DFT results

[PBE+D3(BJ)] Sn4As3 (R-3m), (10-11) surface, 7.0 Å film: surface energy = 0.71 J/m²
[DFT-PBEsol] Ti2CrN3 (C2/m): electronic density of states near the Fermi level (within about 0.4 eV) = 0.406 states/eV per atom, spin polarization near EF = -9.98 %, maximum site-projected spin moment = 2.035 Bohr magnetons